{"compound": "L12 VPd3", "system": "Mg substituting for Pd (Mg(Pd)), 1-in-24 replacement", "method": "r2SCAN meta-GGA", "remark": "doubtful", "total spin moment ms of the cell [μ_B]": 14.06}
{"compound": "Cs2ZrI3Cl3", "space_group": "Fmm2, No. 42", "system": "Te substituting for Cl (Te(Cl)) (site 2 of 2), with 8.33% tellurium", "method": "DFT (PBEsol)", "total spin moment ms of the cell [μ_B]": 1.001, "largest on-site spin moment [μ_B]": 0.367}